DFT results

r2SCAN on r2SCAN+rVV10 geometries run on TaN(100) (cubic, clean, distorted), surface Ta atom (bonded to 5 N, and to Cl of the adsorbate; 0.7 Å below the adsorbate-free surface's top heavy atom; one of 2 alike) beside intact adsorbed ZrCl4, coverage 0.65 per nm² (remark: the thin slab distorts; the surface is metastable, as it has a lower form) finished: Bader charge of Ta (ground state) = 1.92 e, Bader charge of Ta (with the core hole, counting its charge) = 1.43 e
r2SCAN on r2SCAN+rVV10 geometries run on clean Ta(110), surface Ta atom (bonded to H and 10 Ta, and to 2 C of the adsorbate; 0.1 Å above the adsorbate-free surface's top heavy atom) beside reacted ZnEt2 (split into C2H5Zn (on Ta) and C2H5 (on Ta)), coverage 0.81 per nm² (remark: other products may be lower) finished: Bader charge of Ta (ground state) = 0.31 e, Bader charge of Ta (with the core hole, counting its charge) = -0.41 e